Calculated properties

Formula	Symmetry	Case	Theory	Calculated bandgap [eV]	lab value
Ti2Si (titanium silicide)	I4/mcm	lattice fixed to that of Ti2Ge	HSE06	0.00	-
zinc blende HgSe	F-43m	lattice fixed to that of CdSe	PBEsol	0.00	unstrained HgSe (F-43m): band gap = 0.0 eV (zero-gap material)